{"formula": "anatase TiO2 co-doped with 1 Be and 2 Ta on Ti sites per 8 formula units", "case": "space group P1, lowest-energy configuration sampled, fully relaxed at zero pressure, a ≤ b in the parent anatase frame, single domain, strain held fixed, 0 K", "xc": "r2SCAN+rVV10 with PBEsol's Born charges and ε∞", "remark": "this method missed its lab check; the cell is polar, so this may be a frozen ferroelectric's response", "mean static permittivity": 37.3, "static permittivity along a": 43.2, "static permittivity along b": 48.3, "static permittivity along c": 20.4}
{"formula": "α-cristobalite SiO2(101) with a surface Si-H density of 4.9 nm⁻²", "case": "reaction Si-H* + SiMe3(NMe2) → Si-SiMe3* + HNMe2 (SiMe3(NMe2) = (dimethylamino)trimethylsilane), 1.63 nm² supercell", "xc": "ωB97M-V//r2SCAN+rVV10", "remark": "r2SCAN+rVV10 missed its lab check on barriers", "activation barrier (from the adsorbed state) [eV]": 1.89, "transition-state energy (relative to the separated reactants) [eV]": 1.40}
{"formula": "polar orthorhombic (Pca21) HfO2 with Er on 6.25% of the cation sites and compensating vacancies on 1.56% of the O sites", "case": "(111) film at +2% biaxial strain, one quasi-random Hf30Er2O63 cell, single domain, axis 1 the long one and 3 along the polarization as counted from fluorite", "xc": "GGA-PBEsol", "remark": "not checked against measurements", "elastic constant C11 [GPa]": 294, "elastic constant C22 [GPa]": 362, "elastic constant C33 [GPa]": 363, "elastic constant C23 [GPa]": 111, "elastic constant C13 [GPa]": 82, "elastic constant C12 [GPa]": 108}
{"formula": "gas-phase ion-pair formation e⁻ + Ta(NEtMe) → Ta⁻ + NEtMe⁺ (rearranged) + e⁻", "xc": "B2GP-PLYP-D3(BJ)//ωB97X-D3(BJ)", "remark": "not checked against measurements; spin-contaminated; an atom's spin-orbit lowering may be too small", "thermochemical threshold energy at 0 K [eV]": 8.96}
{"formula": "an O vacancy in amorphous Ga-Zn oxide (Ga:Zn = 2:1)", "case": "168-atom sample no. 5", "xc": "HSE06 + transition-state theory with r2SCAN prefactors", "remark": "a learned potential made the glass; not checked against measurements; a lower path may be missing", "log10 of the defect's diffusivity in cm²/s (at 100 °C, Fermi level at the conduction band minimum, with trapping at charge 0)": -28.0, "log10 of the defect's diffusivity in cm²/s (at 200 °C, Fermi level at the conduction band minimum, with trapping at charge 0)": -22.5, "log10 of the defect's diffusivity in cm²/s (at 300 °C, Fermi level at the conduction band minimum, with trapping at charge 0)": -18.8, "log10 of the defect's diffusivity in cm²/s (at 400 °C, Fermi level at the conduction band minimum, with trapping at charge 0)": -16.3}
{"formula": "aqueous cleavage of the Ti-N bond of Ti(OH)3-NHTi(OH)3 (a cluster model of the oxidised surface of a nitride of Ti) by two HF", "case": "3 additional explicit water molecules, 1 M preassociated etchant, incoming ligand binds to the metal first", "xc": "ωB97M-V/C-PCM//B3LYP-D4", "remark": "this method missed its lab check; rough, as its top isn't a saddle; the metal has fewer neighbors than in many solids, so may react far more easily than its film; the metal may hold too few waters; ωB97M-V's barriers on metals are below measured ones; forms with a further bridge, which can be much lower, were left out", "Gibbs energy barrier at 25 °C (largest rise from the reactants or any minimum reached first) [kJ/mol]": 38.8, "log10 of the Eyring rate per bond in s⁻¹ (25 °C, 1 mol/L of preassociated etchant)": 6.0}
{"formula": "non-crystalline Si3N4 functionalized with NH2 at 4.3 groups/nm² and NH at 4.3 groups/nm²", "case": "Cl atom (bonded to Ta; accepting an H bond from N; one of 5 alike) of intact adsorbed TaCl5, adsorption density 0.86 nm⁻²", "xc": "PBEsol ΔSCF on r2SCAN+rVV10 geometries", "remark": "its lab check passed, but had no case like this; one small patch, and a learned potential made the glass; the surface is metastable, as it has a lower form; a bond of the surface opens", "core-level Cl 2p3/2 binding energy (from the vacuum level of the adsorbate-free surface, calibrated to one measured line) [eV]": 202.60}
{"formula": "HfO2 in the amorphous state", "case": "one N2 molecule, at rest in the deepest energy well of a single cell, centered 2.18 Å from the closest atom of the undisturbed matrix, with a closest contact of 2.34 Å between N and O", "xc": "r2SCAN+rVV10", "remark": "a learned potential made the glass; for the intact gas, which may also react with the glass", "harmonic wavenumber of the guest with the glass held still (highest mode) [cm-1]": 2420, "harmonic wavenumber of the guest with the glass held still (2nd highest mode) [cm-1]": 370, "harmonic wavenumber of the guest with the glass held still (3rd highest mode) [cm-1]": 320, "harmonic wavenumber of the guest with the glass held still (4th highest mode) [cm-1]": 260, "harmonic wavenumber of the guest with the glass held still (5th highest mode) [cm-1]": 210, "harmonic wavenumber of the guest with the glass held still (6th highest mode) [cm-1]": 190}
{"formula": "Ge", "sg": "Fd-3m", "case": "under a constant hydrostatic tension of 2 GPa, in tension along [100], other stresses relaxed, stress and strain counted from the hydrostatic state", "xc": "r²SCAN", "remark": "not checked against measurements", "ideal tensile strength (first peak of the true stress) [GPa]": 16.4, "engineering tensile strain at the peak stress [%]": 27.5}
{"formula": "TaNiTe2", "sg": "Pmna", "case": "r2SCAN structure, axes c < b < a", "xc": "PBEsol + Boltzmann transport with a constant mean free path", "remark": "the same calculation in r2SCAN missed its lab check; without dispersion, so weakly bound layers or chains may lie too far apart; so anisotropic that a polycrystal's value can lie far from the mean", "apparent carrier density from the size of the mean Hall coefficient at 295 K [×10²² cm⁻³]": 2.65, "Hall mobility at 295 K per nm of mean free path [cm²/(V s)]": 0.643}
{"formula": "Ge-doped InGaZnO4 (R3m, 6.25% of Ga sites, 7.7×10²⁰ cm⁻³)", "case": "periodically doped crystal, Ga and Zn segregated by layer, neutral dopants, cell held at the pristine r2SCAN size and shape, no spin-orbit interaction", "xc": "LAK on r2SCAN geometries", "remark": "not checked against measurements", "band velocity relative to the undoped band's (corrected for the array's band folding, at the Fermi surface)": 1.01, "spectral weight kept by the unfolded band (at the Fermi surface) [%]": 98, "share of the band on Ge (at the Fermi surface) [%]": 2.1, "share of the band on the replaced atom before doping (at the Fermi surface) [%]": 1.0}
{"formula": "gaseous W(CO)4(PF3)", "case": "name: tetracarbonyl(trifluorophosphine)tungsten", "xc": "ωB97X-D3(BJ)", "largest C-W-P angle [degrees]": 175}
{"formula": "gaseous CuBr2", "case": "name: copper dibromide", "xc": "ωB97X-D3(BJ)", "zero-point energy [eV]": 0.043}
{"formula": "gas-phase dissociation Si(vinyl)F2⁻ → SiF2⁻ + C2H3", "xc": "ωB97M-V//ωB97X-D3(BJ)", "remark": "not checked against measurements", "dissociation energy at 0 K [eV]": 3.61}
{"formula": "InP", "sg": "F-43m", "case": "Sn replacing In at the coherent twin interface with (111) twin plane, rotation twin, q = +1", "xc": "r2SCAN (VASP)", "Bader charge of Sn (on the site nearest the fault plane) [e]": 1.0, "shortest Sn-P distance (on the site nearest the fault plane) [Å]": 2.544, "displacement of Sn off its site (on the site nearest the fault plane) [Å]": 0.00, "Bader charge of Sn (far from the fault) [e]": 1.0, "shortest Sn-P distance (far from the fault) [Å]": 2.542, "displacement of Sn off its site (far from the fault) [Å]": 0.00}
{"formula": "bare Ir(111)", "case": "surface Ir atom (bonded to 9 Ir, and to Ta of the adsorbate; 0.1 Å above the adsorbate-free surface's top heavy atom) beside the adsorbed product of the step TaCl5 → TaCl4* + Cl*, coverage 0.98 per nm²", "xc": "r2SCAN ΔSCF on r2SCAN+rVV10 geometries", "remark": "its lab check passed, but had no case like this; the product may have lower forms", "core-level Ir 4f7/2 binding energy (from the Fermi level, calibrated to one measured line) [eV]": 60.69, "core-level Ir 4f7/2 binding-energy shift (relative to the substrate's own line) [eV]": -0.12, "initial-state part of the Ir 4f7/2 shift (relative to the substrate's own line) [eV]": -0.37, "final-state (screening) part of the Ir 4f7/2 shift (relative to the substrate's own line) [eV]": 0.25}
{"formula": "gas-phase reaction ZnCl(NSi2H6) → ZnCl + NSi2H6", "case": "NSi2H6: disilylamido", "xc": "PBE0-D3(BJ)", "Zn-N distance to the leaving ligand in the reactant [Å]": 1.810, "total Wiberg-Mayer bond order to the leaving ligand": 0.46, "relaxed force constant of the bond that breaks [N/m]": 329, "Bader charge on the leaving ligand in the reactant [e]": -0.55, "electronic dissociation energy to unrelaxed fragments [kJ/mol]": 377}
{"formula": "Rh on pristine free-standing 1L h-BN (single atom)", "xc": "rev-vdW-DF2 on r2SCAN+rVV10 geometries", "remark": "not checked against measurements", "barrier to pass through the sheet from where it lands [eV]": 5.38}
{"formula": "gas-phase dissociative ionization e⁻ + Me2NNH2 → CH3NNH2 + CH3⁺ + 2 e⁻", "case": "parent molecule: 1,1-dimethylhydrazine", "xc": "ωB97M-V//ωB97X-D3(BJ)", "thermochemical threshold energy at 0 K [eV]": 12.42}
{"formula": "reaction ring-C6* → chain-C6* on Al3Ti(110)", "case": "chain-C6: a chain of bare carbon atoms, ring-C6: a ring of bare carbon atoms", "xc": "non-spin-polarized r2SCAN+rVV10//rev-vdW-DF2 in VASP", "remark": "the same calculation in rev-vdW-DF2 missed its lab check; these minima needn't be the lowest", "forward barrier from the local minimum just before the transition state [eV]": 0.791, "reverse barrier from the local minimum just after the transition state [eV]": 0.217}
{"formula": "monoclinic Ga2O3", "case": "Sn-for-Ga substitution neighboring a vacancy on the O sublattice (SnGa–VO), ground-state configuration in each charge state", "xc": "HSE", "remark": "not checked against measurements", "relaxation volume (charge +1, Fermi level at the valence band top) [Å³]": 2.0, "relaxation volume (charge +1, Fermi level at the conduction band bottom) [Å³]": 9.4, "slope of the formation energy with tensile biaxial strain in the (001) plane (charge +1, Fermi level at the valence band top) [meV/%]": -54, "slope of the formation energy with tensile strain under uniaxial stress along [100] (charge +1, Fermi level at the valence band top) [meV/%]": 21}
{"formula": "O vacancy near the o-Hf0.5Zr0.5O2(100)/a-SiO2 interface", "case": "at a depth of 4.4 Å in amorphous SiO2 from interface 1, 2-fold coordinated by Si", "xc": "HSE", "remark": "one site in one model; shallow levels aren't counted", "stable charge with the Fermi level at the VBM of orthorhombic Hf0.5Zr0.5O2 [e]": 2, "stable charge with the Fermi level at the CBM of orthorhombic Hf0.5Zr0.5O2 [e]": 0.00}
{"formula": "SiH2Cl adsorbed on Si-terminated ZrSi2(021) (axes c < a < b)", "xc": "RPBE//rev-vdW-DF2", "remark": "the same calculation in rev-vdW-DF2 missed its lab check", "formation energy (against SiH4(g), HCl(g) and H2(g)) [eV]": -1.25}
{"formula": "amorphous mixed oxide of indium, gallium and zinc in the atomic proportions 1:3:6", "case": "Ga atom (bonded to 4 O; 2.83 Å from the defect) at an O vacancy holding one H (charge +1; as H on metal; the missing O was bonded to 1 Ga and 3 Zn; nearest metals Zn at 1.8 Å, Zn at 1.9 Å, Zn at 2.3 Å, Ga at 2.8 Å and Zn at 3.3 Å)", "xc": "LAK on r2SCAN geometries", "remark": "such values missed their lab check; a learned potential made the glass", "quadrupole coupling C_Q of ⁷¹Ga [MHz]": 25.4}